compound & system & method & remark & core-level W 4f7/2 binding energy (from the Fermi level, calibrated to one measured line) [eV] & core-level W 4f7/2 binding-energy shift (relative to the substrate's own line) [eV] \\
\hline
pristine tungsten (110) substrate & surface W atom (bonded to 10 W, and to 2 C and Hf of the adsorbate; 0.1 Å above the adsorbate-free surface's top heavy atom) beside reacted HfCp2Me2 (split into C10H10Hf (on W) and 2 × CH3 (on W)), surface coverage 0.88 nm⁻² & PBEsol ΔSCF on r2SCAN+rVV10 geometries & its lab check passed, but had no case like this; other products may be lower & 31.31 & -0.08 \\